Computed values

* tetragonal TiNi6Al (P4/mmm, #123): r2SCAN Curie temperature (Tc) 33 K, mean-field critical temperature 38 K, Curie–Weiss temperature 38 K, magnon band width 230 meV
* cubic PdBiSb (F-43m, #216): r²SCAN+rVV10 elastic stiffness constant C11 141 GPa, elastic stiffness constant C12 68.2 GPa, elastic stiffness constant C44 14.6 GPa
* In5Al (Cm): r2SCAN unscreened plasma energy of the conduction electrons 8.29 eV, minimum principal-axis bare plasma energy ħω_p,min 7.41 eV, lowest plasmon energy 11.48 eV, plasmonic quality factor −ε1/ε2 at 633 nm 1.9, solar absorptance at zero transmittance 12 %, T_vis of a 10 nm film 13 %
* rhombohedral Cs2ThU3O12 (R-3m, #166): r2SCAN V/N 20.1 Å³/atom
* hexagonal MnNb4S8 (P63/mmc, #194): r2SCAN interband contribution to ε2 at 3 eV 10, interband contribution to ε2 at 5 eV 11
* monoclinic IrPt5 (C2/m, #12): r2SCAN real part of the relative permittivity at 633 nm -26, absorptive part ε2 of the complex permittivity for 633 nm light 24
* monoclinic Cs3CdPu2S6 (C2/m, #12): r²SCAN+rVV10 barycentre of the filled part of the Pu 5f band referenced to the Fermi energy -1.45 eV, n(S 3p) per atom summed over filled states 4.8, barycentre of the filled part of the S 3p band referenced to the Fermi energy -2.63 eV
* monoclinic BaNi3Sb2 (C2/m, #12): r2SCAN (ρλ)_max (worst transport axis) 97.5 ×10⁻¹⁶ Ω m²
* orthorhombic TaV3C2 (Imma, #74): r2SCAN mean imaginary part of the interband dielectric function from 800 to 2500 nm 36
* orthorhombic Sc7Rh2Se2 (Imm2, #44): r2SCAN elastic stiffness constant C44 35.7 GPa, elastic stiffness constant C55 49.3 GPa, elastic stiffness constant C66 53.3 GPa
* triclinic SrFe(PO4)2 (P-1, #2): r²SCAN+U n(Fe 3d) per atom summed over filled states 5.6, band center ε_3d − E_VBM of occupied Fe states -5.76 eV, n(P 3p) per atom summed over filled states 1.0, band center ε_3p − E_VBM of occupied P states -5.01 eV, n(O 2p) per atom summed over filled states 5.0, band center ε_2p − E_VBM of occupied O states -2.93 eV
* Cu2ScCrO4 (P-3m1): HSE06 calculated electronic band gap 3.11 eV
* monoclinic NaSrI2Br (P21/m, #11): HSE06 calculated electronic band gap 4.80 eV
* monoclinic Ba2Ru2Si2C (C2/m, #12): r2SCAN small-sphere absorption in water over the 400–700 nm range 15 μm²/μm³, small-sphere absorption in water over the 700–1350 nm range 9.0 μm²/μm³
* orthorhombic VRhIr4 (Cmmm, #65): r2SCAN reflectance at a wavelength of 450 nm 73 %, reflectance at a wavelength of 550 nm 71 %, reflectance at a wavelength of 633 nm 72 %, reflectance at a wavelength of 650 nm 72 %
* hexagonal Ce3MnGaS7 (P63, #173): r2SCAN mass density 4.73 g/cc